compound	symmetry	theory	result
orthorhombic Pt$_3$NiO$_6$	Cmmm	r²SCAN+U shifted to the HSE06 gap	calculated blueshift of the absorption onset from the bandgap 0.15 eV; direct-transition absorption coefficient α(589 nm) 5.4 per μm
tetragonal Rh$_2$VNb	P4/mmm	r²SCAN with spin–orbit coupling	anisotropy constant K 0.015 MJ/m³; E$_{MCA}$ 0.0055 meV per magnetic atom
hexagonal Zn$_3$PtIrRhY$_3$	P$\bar{6}$	r²SCAN	abs(C$_Q$) for Ir 531 MHz; position of the highest-frequency peak in the iridium NQR spectrum 265 MHz; Pt-site V$_{zz}$ 21.3 ×10²¹ V/m²; Pt-site field-gradient asymmetry parameter 0.00
tetragonal SnGaAuPdBa	P4/nmm	r²SCAN	Au-site V$_{zz}$ -12.4 ×10²¹ V/m²; Au-site field-gradient asymmetry parameter 0.00; abs(C$_Q$) for Au 164 MHz; position of the highest-frequency peak in the gold NQR spectrum 82.0 MHz